Computed values

compound, case, method, remark, result
a Ga dangling bond (backed by three N) with added OH near the interface of SiO2 on the polar faces of GaN, "0.7 Å into the GaN from interface 1, the Ga face, (0001), of GaN against SiO2", HISS, "one site in one model; the site was built around H, so may be tight; a lower structure may be missing; the defect moves or rebonds away from this site; not checked against measurements", "E_B vs. free OH radical, positive if bound, constant charge +1 3.32 eV; binding energy (positive if bound) relative to a free OH radical (Fermi level at the VBM of GaN) 6.37 eV; binding energy (positive if bound) relative to a free OH radical (Fermi level at mid-gap of GaN) 4.34 eV"
Si dangling bond (backed by two Ge and one Si) with added OH near the interface of HfO2/SiO2 on Si0.75Ge0.25(001) strained to Si, "interface 4: lower (001) face of Si₀.₇₅Ge₀.₂₅ abutting SiO₂, 0.6 Å into Si₀.₇₅Ge₀.₂₅", HISS, "one site in one model; the site was built around H, so may be tight; a lower structure may be missing; not checked against measurements", "E_B vs. free OH radical, positive if bound, constant charge 0 4.31 eV; binding energy (positive if bound) relative to a free OH radical (Fermi level at the VBM of Si0.75Ge0.25) 4.31 eV; binding energy (positive if bound) relative to a free OH radical (Fermi level at mid-gap of Si0.75Ge0.25) 4.31 eV; binding energy (positive if bound) relative to a free OH radical (Fermi level at the CBM of Si0.75Ge0.25) 3.95 eV"
"As dangling bond (backed by one As, one Ga and one In) with added OH near the interface of Al2O3 on As-terminated In0.5Ga0.5As(001)", "0.9 Å into the In₀.₅Ga₀.₅As from its upper (001) interface with Al₂O₃, arsenic-terminated (interface 1)", HISS, "one site in one model; the carrier is trapped on other atoms nearby; the site was built around H, so may be tight; a lower structure may be missing; the passivant also bonds to other atoms; a nearby site is lower; a lower state of another sort isn't counted; not checked against measurements", "E_B vs. free OH radical, positive if bound, constant charge 0 3.39 eV"
a Si dangling bond (backed by two Si and one O) with added OH near the interface of HfO2 on Si(001), "0.6 Å into the Si from interface 2, the lower (001) face of Si against HfO2", HSE06, "one site in one model; the site was built around H, so may be tight; a lower structure may be missing; not checked against measurements", "E_B vs. free OH radical, positive if bound, constant charge 0 5.22 eV; binding energy (positive if bound) relative to a free OH radical (Fermi level at the VBM of Si) 4.90 eV; binding energy (positive if bound) relative to a free OH radical (Fermi level at mid-gap of Si) 5.22 eV; binding energy (positive if bound) relative to a free OH radical (Fermi level at the CBM of Si) 5.09 eV"
Si(001)/Si₄O₅N₂ system, "Si dangling bond (backed by three Si, a centre of the Pb family) with added OH near the interface, z = 0.9 Å into Si, with z = 0 at interface 1", HSE06, "one site in one model; the site was built around H, so may be tight; a lower structure may be missing; not checked against measurements", "E_B vs. free OH radical, positive if bound, constant charge 0 3.79 eV; binding energy (positive if bound) relative to a free OH radical (Fermi level at the VBM of Si) 3.79 eV; binding energy (positive if bound) relative to a free OH radical (Fermi level at mid-gap of Si) 3.79 eV; binding energy (positive if bound) relative to a free OH radical (Fermi level at the CBM of Si) 3.74 eV"
Ga dangling bond (backed by three N) with added OH near the interface of Al2O3 on Al0.25Ga0.75N(0001), "0.8 Å from the Al₂O₃/Ga-face Al₀.₂₅Ga₀.₇₅N(0001) interface (interface 1), on the Al₀.₂₅Ga₀.₇₅N side", HISS, "one site in one model; the site was built around H, so may be tight; a lower structure may be missing; the passivant also bonds to other atoms; not checked against measurements", "E_B vs. free OH radical, positive if bound, constant charge 0 4.52 eV; binding energy (positive if bound) relative to a free OH radical (Fermi level at the VBM of Al0.25Ga0.75N) 1.04 eV; binding energy (positive if bound) relative to a free OH radical (Fermi level at mid-gap of Al0.25Ga0.75N) 3.34 eV; binding energy (positive if bound) relative to a free OH radical (Fermi level at the CBM of Al0.25Ga0.75N) 3.92 eV"
Ge dangling bond (backed by three Ge) with added OH near the interface of Al2O3 on Ge(001), "0.5 Å above the lower Ge(001)/Al₂O₃ interface, in the Ge, interface 2", HSE06, "one site in one model; the site was built around H, so may be tight; a lower structure may be missing; not checked against measurements", "E_B vs. free OH radical, positive if bound, constant charge 0 3.55 eV; binding energy (positive if bound) relative to a free OH radical (Fermi level at the VBM of Ge) 3.55 eV; binding energy (positive if bound) relative to a free OH radical (Fermi level at mid-gap of Ge) 3.29 eV; binding energy (positive if bound) relative to a free OH radical (Fermi level at the CBM of Ge) 2.96 eV"
Ge dangling bond (backed by two Ge and one O) with added OH near the interface of SiO2 on Ge(001), "z = 0.6 Å into Ge, with z = 0 at interface 1", HSE06, "one site in one model; the site was built around H, so may be tight; a lower structure may be missing; not checked against measurements", "E_B vs. free OH radical, positive if bound, constant charge 0 3.89 eV; binding energy (positive if bound) relative to a free OH radical (Fermi level at the VBM of Ge) 3.75 eV; binding energy (positive if bound) relative to a free OH radical (Fermi level at mid-gap of Ge) 3.59 eV; binding energy (positive if bound) relative to a free OH radical (Fermi level at the CBM of Ge) 3.25 eV"